C at an interstitial site in monoclinic hafnium(IV) oxide (net spin moment: 0 μB for charge 0, 1 μB for charge -1, metastable defect configuration for charge 0) was studied in HISS (remark: a lower electronic state was found; one charge is never the lowest (negative U); the host also self-traps holes; from an extrapolated curve; such barriers missed their lab check, and real ones can be far lower), where its classical hole capture barrier at charge -1 from the configuration coordinate diagram equals 1.45 eV.